DFT results

Calculations on NbWCr4 (space group F-43m) with r²SCAN yield a modulus of the Cr atomic spin moment with SO coupling of 0.11 μB and a net spin moment μS from a spin-orbit calculation of 0.53 μB per formula unit.